We ran hybrid DFT (HSE06) on free-standing 2H-WSe₂ monolayer with Ni at the W site (remark: the spin is unsure; such sites, shapes and spins missed their lab check) and found that its net spin moment (charge -2) is 0.0 μB. We ran HSE06 on r2SCAN geometries on In replacing Si at a full screw dislocation in silicon (Si) (Fd-3m) (Burgers vector 1/2⟨110⟩, line along ⟨110⟩, core structure: glide set, reconstructed with a double period, one defect per 15.4 Å of line) (remark: the same calculation in r2SCAN missed its lab check) and found that its binding energy to the dislocation (positive if they attract, Fermi level 0.22 eV above the valence band) is 0.72 eV and its binding energy to the dislocation (positive if they attract, Fermi level 0.95 eV above the valence band) is 0.54 eV.